crystal  symmetry  method  density of states within about 0.2 eV of the Fermi energy [states/eV per atom]
ordered BaSi0.25Ge0.75  Cm, #8  BEEF-vdW  0.322